1. InGaZnO4 [P2/m], interstitial F next to interstitial H, with its cations ordered, net spin 1 μB at charge +1 and 0 μB at charge 0: r2SCAN (remark: the same atoms are lower as another defect; one charge would lose its carrier to a band; the carrier changes its orbital on the way; such barriers missed their lab check, and real ones can be far lower) classical barrier for electron capture at charge state +1 (configuration-coordinate diagram) 0.11 eV
2. wurtzite GaN with Sr on 4.17% of the cation sites and Si on 4.17% of the cation sites, stress-free, one quasi-random Ga44Sr2Si2N48 cell, single domain: r2SCAN+rVV10 (remark: this method missed its lab check) piezoelectric tensor component d33 2.9 pm/V, piezoelectric tensor component d31 -1.5 pm/V, piezoelectric tensor component d15 -3.8 pm/V, thin-film piezoelectric coefficient d33,f along c, substrate-clamped 2.06 pm/V
3. Si-C bond breaking by acid hydrolysis (H3O⁺, aqueous) in the Si(OSiH3)(OH)2-CH3 cluster model of a low-dielectric-constant organosilicate, 3 added explicit waters, c(etchant) = 1 mol/L, direct no-adduct path instead of the lowest path located: DLPNO-CCSD(T)/CBS//B3LYP-D4 plus ωB97M-V/SMD solvation (remark: this method missed its lab check; probably too high, as the hydronium must stay beside the bond) overall free-energy barrier ΔG‡ (25 °C, largest climb from the reactants or any earlier minimum) 198.7 kJ/mol
4. cuprite Cu2O, Sn_Cu, μi = μi(pure element) for every species: HSE06 (remark: not checked against measurements) defect formation energy E^f for a mid-gap Fermi level 1.33 eV, thermodynamically stable charge state at EF = E_VBM + Eg/2 1 e, ΔEf(q = +1) with the Fermi energy at the VBM 0.32 eV, ΔEf(q = 0) with the Fermi energy at the VBM 1.60 eV, ΔEf(q = -1) with the Fermi energy at the VBM 3.53 eV